{"formula": "ZrSn4S10", "sg": "P-3m1", "case": "+1.6% biaxial strain in the (0001) plane, other dimensions held", "xc": "LDA", "calculated direct band gap [eV]": 1.248}
{"formula": "InHF2", "sg": "P4/mmm", "case": "-1.5% biaxial strain in the (001) plane", "xc": "PBE", "calculated direct band gap [eV]": 2.265}